First-principles data

Re-for-Ta substitution in amorphous Ta$_{39}$Al$_{14}$N$_{47}$, site average by r²SCAN (remark: a learned potential made the glass) → Q$_{B}$(Re) 0.56 e, Bader region volume of the Re atom 16.5 Å^3, Re magnetic moment 0 μB, distance from Re to its nearest neighbor 2.06 Å
one Re atom on free-standing single-layer 1T-PtSe$_{2}$ with one Pt atom removed, adsorption geometry, approach from the underside by r2SCAN+rVV10 → Q$_{B}$(Re) 0.97 e, Hirshfeld magnetic moment of Re 2.12 μB, N↑ − N↓ 3 μB, nearest-neighbour Re–Se distance 2.43 Å
Re adatom on free-standing O-doped 1H-WS$_{2}$ monolayer (one upper-face S replaced by O), adsorbed from above by r2SCAN+rVV10 → Q$_{B}$(Re) 0.78 e, Hirshfeld magnetic moment of Re 2.10 μB, N↑ − N↓ 3 μB, nearest-neighbour Re–O distance 1.89 Å, nearest-neighbour Re–S distance 2.37 Å, nearest-neighbour Re–W distance 2.50 Å